Computed values

With PET-OMat-S (machine-learned potential), we obtain for Sr4Al3In (Pm) an arithmetic mean of the Voigt and Reuss shear moduli of 14.65 GPa, a Hill-averaged Young's modulus of 35.67 GPa, a highest zone-center phonon frequency of the computed cell of 356.5 cm^-1, a polycrystalline Poisson's ratio ν (Hill average) of 0.217, a longitudinal sound velocity vl (polycrystalline) of 3.693 km/s and a S-wave velocity of the polycrystalline material of 2.219 km/s.